First-principles data

Task: estimate the r²SCAN molecular dynamics result for the recoil ejection of SiBr from the surface of initially bare Si(100), with buckled dimers (p(2×2)), then modified (added Br: 5.1 per nm²) (kick along the outward normal to the group SiBr as a whole, which has 3 Si-Si bonds to the surface and whose Si lies 2.10 Å below the highest atom, 1.18 nm² cell at 0 K, one trajectory after a recoil of 17.2 eV).
Answer: net potential-energy increase ΔEp after 77.57 fs 8.02 eV, net potential-energy increase ΔEp after 90.94 fs 8.32 eV and net potential-energy increase ΔEp after 102.69 fs 8.10 eV